First-principles data

hafnium zirconium germanide (HfZr2Ge2) (#127) | DFT (r2SCAN) | quadrupole coupling size (Zr) 4.76 MHz | highest NQR line (Zr) 1.39 MHz | field gradient Vzz (Ge) 7.16 ×10²¹ V/m² | field gradient's asymmetry (Ge) 0.11 | quadrupole coupling size (Ge) 33.9 MHz | highest NQR line (Ge) 5.65 MHz
AuGaS2 (I-42d) | DFT (r2SCAN) | formation energy -0.44 eV per atom
Cs1 P1 Pd1 S4 (#140) | r2SCAN+rVV10 | nearest neighbours (P–S) 2.05 Å | nearest neighbours (Pd–S) 2.33 Å | nearest neighbours (Cs–S) 3.59 Å
B2 O6 Sr2 V1 (#166) | r2SCAN+U | net magnetic moment 0.00 μB per atom
Mn-Co-Ni compound Mn6CoNi (#123) | DFT (r2SCAN) | quadrupole coupling size (Ni) 18.5 MHz | highest NQR line (Ni) 9.27 MHz
Nb5Si3 (P63/mcm) | DFT (r2SCAN) | electrons per atom (filled shells, Nb 4d) 4.3 | band centre from the Fermi level (filled shells, Nb 4d) -2.42 eV | electrons per atom (filled shells, Si 3p) 2.8 | band centre from the Fermi level (filled shells, Si 3p) -3.53 eV
GaUBr6 (C2/m) | r2SCAN+rVV10 shifted to the HSE06 gap | calculated onset above band gap 0.03 eV | onset of direct absorption at 10 per μm 1.70 eV | direct absorption at 589 nm 22 per μm | efficiency of an ideal solar cell 0.5 μm thick by direct absorption 30.6 %
LaRh6Ga12 (R-3m) | DFT (r2SCAN) | electrons per atom (filled shells, La 5d) 2.0 | band centre from the Fermi level (filled shells, La 5d) -2.58 eV | electrons per atom (filled shells, La 4f) 0.2 | band centre from the Fermi level (filled shells, La 4f) -1.31 eV | electrons per atom (filled shells, Rh 4d) 8.4 | band centre from the Fermi level (filled shells, Rh 4d) -2.72 eV
RuRh2Al8 (Immm) | DFT (r2SCAN) | colour CIELAB (L*) 71 | colour CIELAB (a*) -1 | colour CIELAB (b*) -5 | colour CIELAB (C*) 5
aluminum ruthenium oxide (AlRuO4) (#14) | DFT (r2SCAN) | field gradient Vzz (Al) -0.33 ×10²¹ V/m² | field gradient's asymmetry (Al) 0.32 | quadrupole coupling size (Al) 1.17 MHz | highest NQR line (Al) 0.345 MHz | field gradient Vzz (Ru) -5.69 ×10²¹ V/m² | field gradient's asymmetry (Ru) 0.98
sodium silver hafnium selenide (Na3AgHf2Se6) (#12) | hybrid DFT (HSE06) | calculated band gap 2.04 eV
Mg-Rh compound Mg13Rh (#12) | DFT (r2SCAN) | electrons per atom (filled shells, Rh 4d) 9.0 | band centre from the Fermi level (filled shells, Rh 4d) -2.33 eV
Br1 Te3 (#2) | r2SCAN+rVV10 | calculated least direct gap with spin-orbit coupling 0.86 eV
BaGe3Se4 (Pm) | r2SCAN+rVV10 | volume 26.3 Å³ per atom
potassium copper fluoride (K2CuF5) (#123) | r2SCAN shifted to the HSE06 gap | refractive index at long wavelengths 1.54 | electronic permittivity 2.36 | refractive index at 589 nm 1.58 | birefringence at long wavelengths 0.110 | birefringence at 589 nm 0.147 | Abbe number 17
potassium barium tantalum oxide (KBa2Ta3O10) (#123) | DFT (r2SCAN) | field gradient Vzz (K) 0.88 ×10²¹ V/m² | field gradient's asymmetry (K) 0.00 | quadrupole coupling size (K) 1.29 MHz | highest NQR line (K) 0.644 MHz | field gradient Vzz (Ba) 3.27 ×10²¹ V/m² | field gradient's asymmetry (Ba) 0.00